Computed values

formula & symmetry & system & functional & remark & average electron effective mass [m_e] \\
\hline
ordered Cd$_{0.5}$Hg$_{0.5}$S & #33 & +1.5% biaxial strain in the (001) plane, other dimensions held & mTASK & - & 0.16 \\
C$_6$H$_5$FN$_2$O$_2$ & #14 & - & HSE06+D3 & doubtful & 2.96 \\